According to transition-state theory on r2SCAN+rVV10 (no better than guessing on published processes), the initial uptake of (benzene)(1,3-cyclohexadiene)ruthenium after the inhibitor bis(dimethylamino)dimethylsilane (100 Pa; a full layer wherever it stays) on bare Ru(0001) versus methylated amorphous SiO2 (a model of SiOCH), with 2.8 Si-CH3 and 1.4 OH per nm² (precursor at 10 Pa) (remark: this method missed its lab check on sticking probabilities; first steps on ideal surfaces, not a film's selectivity; one patch of a glass that a learned potential made; the slab may have a lower form; this approach missed its lab check on selectivity; uptake on Ru(0001) may be too high; uptake on SiOCH may be too low) has a log10 uptake rate on Ru(0001) minus log10 uptake rate on SiOCH at 150 °C of 20.3, a log10 uptake rate on Ru(0001) minus log10 uptake rate on SiOCH at 250 °C of 16.7 and a log10 uptake rate on Ru(0001) minus log10 uptake rate on SiOCH at 350 °C of 14.5.